{"formula": "α-cristobalite SiO2(101) slab bearing 4.9 single silanols (≡Si-OH) per square nanometer of surface", "case": "band of the O-H stretch of OH bonded to Hf and Si (one mode per cell) at the reacting site after the step O-Hf(NEtMe)(OH)2* + H2O → O-Hf(OH)3* + HNEtMe (earlier: Hf(NEtMe)4 binds at O-H and loses NEtMe as HNEtMe, then H2O replaces the grafted group's NEtMe with OH, releasing HNEtMe (twice)), 1.6 nm² per periodic cell", "xc": "PBEsol", "remark": "not checked against measurements; the product may have lower forms; rough, from few k-points", "infrared intensity (per cell, summed over both in-plane directions) [km/mol]": 180}